Simulation summary

- AlNi₂Sc in Fm3̄m: DFT (PBEsol) phonon-limited resistivity along the most conductive direction at 300 K 12.97 micro-ohm cm, ρ_max/ρ_min over crystal directions 1.00, resistivity of a square wire of width 8 nm at 300 K 17.5 micro-ohm cm